According to HSE06 hybrid DFT, orthorhombic Rb$_2$Co$_3$Se$_4$ in Fmmm has a theoretical least direct gap of 2.38 eV.
At the HSE06 hybrid DFT level, cubic Rb$_2$CuScCl$_6$ in Fm$\bar{3}$m shows a theoretical least direct gap of 3.75 eV and a theoretical band gap with spin-orbit coupling of 3.67 eV.
According to HSE06 hybrid DFT, monoclinic K$_2$Dy(CO$_3$)(PO$_4$) in P2$_1$/m (remark: 4f levels left out) has a theoretical least direct gap of 6.29 eV.
At the HSE06 hybrid DFT level, RbCrP2Se3S4 in C2 shows a theoretical least direct gap of 2.89 eV.
According to HSE06 hybrid DFT, monoclinic As$_4$S$_4$ (arsenic monosulfide) in C2/c has a theoretical least direct gap of 2.53 eV and a theoretical band gap with spin-orbit coupling of 2.37 eV. Measurements on As4S4 (realgar, P21/c) find a band gap of 2.5 eV.
At the HSE06 hybrid DFT level, trigonal SrCaCdBr$_6$ in P$\bar{3}$1c shows a theoretical least direct gap of 4.69 eV and a theoretical band gap with spin-orbit coupling of 4.59 eV.
At the HSE06 hybrid DFT level, monoclinic C$_9$H$_{13}$NO$_6$ in P2$_1$ shows a theoretical least direct gap of 7.04 eV and a theoretical band gap with spin-orbit coupling of 7.04 eV.
According to HSE06 hybrid DFT, AlK$_{2}$RbSb$_{2}$ in Ibam has a theoretical least direct gap of 1.33 eV, a theoretical band gap with spin-orbit coupling of 1.31 eV and a theoretical least direct gap with spin-orbit coupling of 1.33 eV.
According to r2SCAN meta-GGA, monoclinic Zr$_2$Ni$_2$InSb in Pm has a theoretical least direct gap of 0.35 eV and a theoretical band gap with spin-orbit coupling of 0.35 eV.
At the HSE06 hybrid DFT level, monoclinic Eu$_2$SiS$_4$ (europium(II) thiosilicate) in P2$_1$ shows a theoretical least direct gap of 2.09 eV.
At the r²SCAN+rVV10 level, Tl5I2Cl3 in C2/m shows a theoretical least direct gap of 2.35 eV and a theoretical band gap with spin-orbit coupling of 2.06 eV.
At the HSE06 hybrid DFT level, trigonal Li$_2$PuF$_6$ in P$\bar{3}$1m shows a theoretical least direct gap of 3.88 eV.
At the HSE06 hybrid DFT level, triclinic FeP$_4$O$_{11}$ (iron(II) ultraphosphate) in P$\bar{1}$ shows a theoretical least direct gap of 3.96 eV.
At the r²SCAN+rVV10 level, orthorhombic PaIBr$_2$ in Imm2 shows a theoretical least direct gap of 0.79 eV and a theoretical band gap with spin-orbit coupling of 0.56 eV.
According to HSE06 hybrid DFT, La2Pd2O5 in P42/m has a theoretical least direct gap of 2.97 eV and a theoretical band gap with spin-orbit coupling of 2.85 eV.
According to HSE06 hybrid DFT, monoclinic Rb$_3$KTl$_2$F$_6$ in C2/m has a theoretical least direct gap of 5.00 eV, a theoretical band gap with spin-orbit coupling of 4.84 eV and a theoretical least direct gap with spin-orbit coupling of 4.84 eV.
According to HSE06 hybrid DFT, PtF6 in Pnma has a theoretical least direct gap of 1.02 eV.
At the HSE06 hybrid DFT level, AgAuS2 in P21/c shows a theoretical least direct gap of 1.39 eV, a theoretical band gap with spin-orbit coupling of 0.89 eV and a theoretical least direct gap with spin-orbit coupling of 1.42 eV.
At the HSE06 hybrid DFT level, K6Fe2O5 in Cm shows a theoretical least direct gap of 2.85 eV.
At the HSE06 hybrid DFT level, Ca(XeF2)4(AsF6)2 in P21 shows a theoretical least direct gap of 4.81 eV, a theoretical band gap with spin-orbit coupling of 4.57 eV and a theoretical least direct gap with spin-orbit coupling of 4.61 eV.
According to HSE06 hybrid DFT, rhombohedral Pb$_2$AcFeO$_6$ in R3 has a theoretical least direct gap of 2.33 eV and a theoretical band gap with spin-orbit coupling of 2.15 eV.
At the HSE06 hybrid DFT level, monoclinic Ti$_5$S$_8$ in C2/m shows a theoretical least direct gap of 0.38 eV.
According to HSE06 hybrid DFT, orthorhombic K$_2$PdP$_2$ in Cmcm has a theoretical least direct gap of 1.88 eV and a theoretical band gap with spin-orbit coupling of 1.78 eV.
At the HSE06 hybrid DFT level, tetragonal LiGdUF$_8$ in I$\bar{4}$ shows a theoretical least direct gap of 3.47 eV.